Calculated properties

Within r2SCAN+rVV10//rev-vdW-DF2, the conversion of surface-bound NH₃ to surface-bound NH₂ and one H adatom on Ir(211) with acac preadsorbed at an areal density of 1.6 nm⁻² (1.82 nm² cell, acac: acetylacetonate) (remark: the same calculation in rev-vdW-DF2 missed its lab check on clean surfaces' barriers; the layer has a lower arrangement that the search missed; counts from the reactant's rearranged layer; the search may have missed a lower arrangement of the layer) is found to have a reverse E_a relative to isolated adsorbed products of 1.69 eV.

the dissociation of adsorbed SiH₂I₂ into adsorbed SiHI₂ and H on Co/Si-terminated CoSi(100) with 20.5 preadsorbed Co atoms per nm² (1.17 nm² cell) was studied in r2SCAN+rVV10//rev-vdW-DF2 (remark: the same calculation in rev-vdW-DF2 missed its lab check on clean surfaces' barriers; the energy of spin polarization is rev-vdW-DF2's; an adsorbed state may be short-lived; the saddle is mainly another motion than the bond's breaking; the slab's lower magnetic state isn't used; further bonds break past the saddle), where its reverse E_a relative to isolated adsorbed products equals 2.09 eV.

the reaction Ti(N(CH3)2)2Cl2* → Ti(N(CH3)2)2Cl* + Cl* on Al-terminated Al3Ti(110) precovered with 8.6 C per nm² (1.4 nm² cell) was studied in RPBE//rev-vdW-DF2 (remark: the surface itself rearranges; the layer rearranges into a higher form than its reference, and a lower one may exist; an adsorbed state may be short-lived; the layer rearranges into a lower form than its reference; the layer has a lower arrangement that the search missed; the barrier may be too high, as the path starts above the reactants' lowest state; counts from the reactant's rearranged layer; may include a further rebuilding of the surface; the barrier may be too low, as DFT didn't follow the whole path), where its reverse E_a relative to isolated adsorbed products equals 1.20 eV.

Within RPBE//rev-vdW-DF2, the reaction NiCl2* → NiCl* + Cl* on Ni/Si-terminated NiSi(111) precovered with 5.2 I per nm² (1.16 nm² cell) (remark: the layer rearranges into a higher form than its reference, and a lower one may exist; the barrier may be too high, as the path starts above the reactants' lowest state; the saddle has no imaginary mode on a rigid slab; the saddle is mainly another motion than the bond's breaking) is found to have a reverse E_a relative to isolated adsorbed products of 1.02 eV.

Within rev-vdW-DF2, SiH₃Cl* → SiH₂Cl* + H* on CsCl-type RuSi(110), Ru/Si termination, 6.2 CO per nm² precoverage (0.97 nm² cell) (remark: this method missed its lab check on clean surfaces' barriers) is found to have a reverse E_a relative to isolated adsorbed products of 0.95 eV, an apparent activation barrier, referenced to the gas-phase reactant of -0.41 eV and an E_TS(covered) − E_TS(clean), both relative to the gas phase of 0.95 eV.

the elementary step Si₃H₈* → SiH₃SiHSiH₃* + H* on tetragonal WSi₂(112) (Si termination) with CH₃ pre-adsorbed at 4.8 per nm² (1.24 nm² cell) was studied in r2SCAN+rVV10//rev-vdW-DF2 (remark: the same calculation in rev-vdW-DF2 missed its lab check on clean surfaces' barriers; the layer rearranges into a higher form than its reference, and a lower one may exist; the barrier may be too high, as the path starts above the reactants' lowest state; the surface itself rearranges), where its reverse E_a relative to isolated adsorbed products equals 1.30 eV.

Within r2SCAN+rVV10//rev-vdW-DF2, SiH₄(ads) → SiH₃(ads) + H(ads) on Ru(0001) at a F precoverage of 11.8 nm⁻² (1.02 nm² cell) (remark: the same calculation in rev-vdW-DF2 missed its lab check on clean surfaces' barriers; an adsorbed state may be short-lived; the barrier may be too high, as the path starts above the reactants' lowest state; the layer rearranges into a higher form than its reference, and a lower one may exist; a lower path, on which other bonds change too, may exist; the barrier may be too low, as DFT didn't follow the whole path) is found to have a reverse E_a relative to isolated adsorbed products of 0.43 eV.

MoOCl* → MoO* + Cl* on Si-terminated Mo₃Si(110) with 14.8 Si/nm² preadsorbed (1.35 nm² cell) was studied in RPBE//rev-vdW-DF2 (remark: the surface itself rearranges; an adsorbed state may be short-lived; the layer rearranges into a higher form than its reference, and a lower one may exist; the layer has a lower arrangement that the search missed), where its reverse E_a relative to isolated adsorbed products equals 0.31 eV.

Within optB88-vdW//rev-vdW-DF2, AlH(CH₃)₂* → AlH(CH₃)* + CH₃* on Cp-precovered (2.4 nm⁻²) Al/Ni-terminated NiAl(110) (1.64 nm² cell) (remark: the same calculation in rev-vdW-DF2 missed its lab check on clean surfaces' barriers; the search may have missed a lower arrangement of the layer) is found to have a reverse E_a relative to isolated adsorbed products of 0.24 eV.

Within optB88-vdW//rev-vdW-DF2, AlH(CH₃)₂* → AlH(CH₃)* + CH₃* on Al/Sc-terminated Al₃Sc(111) with 10.3 Sc/nm² preadsorbed (1.16 nm² cell) (remark: the same calculation in rev-vdW-DF2 missed its lab check on clean surfaces' barriers; an adsorbed state may be short-lived; the program warned about an electronic state; further bonds break past the saddle) is found to have a reverse E_a relative to isolated adsorbed products of 0.42 eV.

Within RPBE//rev-vdW-DF2, the reaction SiH2Cl2* → SiHCl2* + H* on Si-terminated NiSi2(111) precovered with 15.6 Ni per nm² (1.15 nm² cell) (remark: the top lies below the separated reactants or products) is found to have a reverse E_a relative to isolated adsorbed products of -0.11 eV and an apparent activation barrier, referenced to the gas-phase reactant of -0.76 eV.

the splitting of surface-bound SiH₂Cl₂ into adsorbed SiH₂Cl and one chlorine adatom on the silicon-terminated (101̄2) face of TaSi₂ precovered with 7.9 bromine atoms per square nanometer (1.53 nm² cell) was studied in rev-vdW-DF2 (remark: this method missed its lab check on clean surfaces' barriers; the surface itself rearranges; the layer rearranges into a lower form than its reference; the layer rearranges into a higher form than its reference, and a lower one may exist; an adsorbed state may be short-lived; the layer has a lower arrangement that the search missed; may include a further rebuilding of the surface; only an estimate, as no saddle converged), where its reverse E_a relative to isolated adsorbed products equals 1.42 eV.

Within RPBE//rev-vdW-DF2, Pt(PF₃)* dissociation to Pt* + PF₃* on the Si-terminated (011) surface of PtSi, axes ordered b < a < c, with a precoverage of 10.1 Si per nm² (1.58 nm² cell) (remark: the surface itself rearranges; the saddle has no imaginary mode on a rigid slab) is found to have a reverse E_a relative to isolated adsorbed products of 0.47 eV.

the reaction SiH₂Cl₂* → SiHCl₂* + H* on Ni-terminated δ-Ni₂Si(100) (axes b < a < c) precovered with 5.7 CO per nm² (1.05 nm² cell) was studied in rev-vdW-DF2 (remark: this method missed its lab check on clean surfaces' barriers; the layer rearranges into a higher form than its reference, and a lower one may exist), where its reverse E_a relative to isolated adsorbed products equals 0.08 eV, its apparent activation barrier, referenced to the gas-phase reactant equals -1.25 eV and its E_TS(covered) − E_TS(clean), both relative to the gas phase equals 0.54 eV.

Within optB88-vdW//rev-vdW-DF2, the conversion of surface-bound N₂O to surface-bound NO and one N adatom on Mo(110) with acac preadsorbed at an areal density of 2.3 nm⁻² (1.75 nm² cell, acac: acetylacetonate) (remark: the same calculation in rev-vdW-DF2 missed its lab check on clean surfaces' barriers; the layer has a lower arrangement that the search missed; the barrier may be too high, as the path starts above the reactants' lowest state; the layer rearranges into a higher form than its reference, and a lower one may exist) is found to have a reverse E_a relative to isolated adsorbed products of 2.68 eV and an apparent activation barrier, referenced to the gas-phase reactant of -2.02 eV.

Within optB88-vdW//rev-vdW-DF2, AlH(CH₃)₂* → AlH(CH₃)* + CH₃* on the (110) face of IrAl, Al/Ir-terminated, with 7.8 CH₃ nm⁻² preadsorbed (1.02 nm² cell) (remark: the same calculation in rev-vdW-DF2 missed its lab check on clean surfaces' barriers; the surface itself rearranges; the layer rearranges into a higher form than its reference, and a lower one may exist; the saddle has no imaginary mode on a rigid slab) is found to have a reverse E_a relative to isolated adsorbed products of 1.06 eV.

Within RPBE//rev-vdW-DF2, the surface reaction SiH₃Cl* → SiH₃* + Cl* on the silicon-terminated (111) face of C54-phase TiSi₂ at an initial C₆H₆ coverage of 1.7 per nm² (1.82 nm² cell) (remark: only an estimate, as no saddle converged) is found to have a reverse E_a relative to isolated adsorbed products of 0.45 eV and an apparent activation barrier, referenced to the gas-phase reactant of 0.45 eV.

OH* → H* + O* on RhAl(110) (Al/Rh-terminated) with 8.9 O/nm² preadsorbed (1.01 nm² cell) was studied in r2SCAN+rVV10//rev-vdW-DF2 (remark: the same calculation in rev-vdW-DF2 missed its lab check on clean surfaces' barriers; the surface itself rearranges; the layer rearranges into a higher form than its reference, and a lower one may exist; the barrier may be too high, as the path starts above the reactants' lowest state; may include a further rebuilding of the surface), where its reverse E_a relative to isolated adsorbed products equals 1.30 eV.

Cl loss from MoCl₅* to give MoCl₄* and Cl* on the Si-terminated (112) facet of tetragonal-phase MoSi₂ already carrying 5.6 I adatoms per nm² (1.24 nm² cell) was studied in RPBE//rev-vdW-DF2 (remark: the surface itself rearranges; the layer rearranges into a higher form than its reference, and a lower one may exist; the search may have missed a lower arrangement of the layer; the top lies below the separated reactants or products), where its reverse E_a relative to isolated adsorbed products equals -1.20 eV.

Within r2SCAN+rVV10//rev-vdW-DF2, the reaction H2* → 2 H* on Rh(211) precovered with 2.2 (EtCp) per nm² (1.78 nm² cell) (remark: the same calculation in rev-vdW-DF2 missed its lab check on clean surfaces' barriers; the layer rearranges into a higher form than its reference, and a lower one may exist; the search may have missed a lower arrangement of the layer; the slab's lower magnetic state isn't used; the top lies below the separated reactants or products) is found to have a reverse E_a relative to isolated adsorbed products of 1.00 eV and an apparent activation barrier, referenced to the gas-phase reactant of -0.20 eV.

Within RPBE//rev-vdW-DF2, the reaction SiH4* → SiH3* + H* on Si-terminated CoSi2(111) precovered with 0.7 iPr-dad per nm² (1.49 nm² cell, iPr-dad: 1,4-diisopropyl-1,4-diazabutadiene) (remark: DFT didn't follow the whole path) is found to have a reverse E_a relative to isolated adsorbed products of 1.27 eV and an apparent activation barrier, referenced to the gas-phase reactant of 0.56 eV.

Within r2SCAN+rVV10//rev-vdW-DF2, the reaction CH3* → CH2* + H* on Si-terminated NbSi2(10-12) precovered with 7.8 CH3 per nm² (1.53 nm² cell) (remark: the same calculation in rev-vdW-DF2 missed its lab check on clean surfaces' barriers; the surface itself rearranges; an adsorbed state may be short-lived; the layer rearranges into a higher form than its reference, and a lower one may exist; may include a further rebuilding of the surface) is found to have a reverse E_a relative to isolated adsorbed products of 0.94 eV.

AlH(CH₃)₂_ads → AlH(CH₃)_ads + CH₃_ads on CuAl₂(001) (θ phase, Al termination, 6.8 preadsorbed I/nm²) (1.46 nm² cell) was studied in RPBE//rev-vdW-DF2 (remark: the surface itself rearranges), where its reverse E_a relative to isolated adsorbed products equals 1.12 eV and its apparent activation barrier, referenced to the gas-phase reactant equals 1.22 eV.

the surface reaction SiH₂Cl₂* → SiHCl₂* + H* over IrSi(011), Si-terminated, axes b < a < c, with a preadsorbed Ir density of 19.1 per nm² (1.57 nm² cell) was studied in optB88-vdW//rev-vdW-DF2 (remark: the same calculation in rev-vdW-DF2 missed its lab check on clean surfaces' barriers; an adsorbed state may be short-lived; the saddle is mainly another motion than the bond's breaking), where its reverse E_a relative to isolated adsorbed products equals 2.10 eV.

the reaction H2* → 2 H* on Al-terminated Al3Ta(110) precovered with 15.8 Ta per nm² (1.4 nm² cell) was studied in rev-vdW-DF2 (remark: this method missed its lab check on clean surfaces' barriers), where its reverse E_a relative to isolated adsorbed products equals 1.85 eV and its apparent activation barrier, referenced to the gas-phase reactant equals -0.37 eV.